DFT results

- diamond cubic Si (space group Fd-3m), substitutional Cd atom, charge -1, spin 1/2, about Cs symmetry, nucleus: Si with 3 Si at 2.32 to 2.35 Å and 1 Cd at 2.49 Å, 4.07 Å from the atom with the most spin, mean of 2 alike: PBEsol on HSE06 geometries (remark: sensitive to the k-mesh; the isotropic part lacks core polarization) ²⁹Si isotropic hyperfine coupling constant -9.17 MHz, anisotropic HF interaction constant b for ²⁹Si (defined by A∥ = a + 2b) -5.04 MHz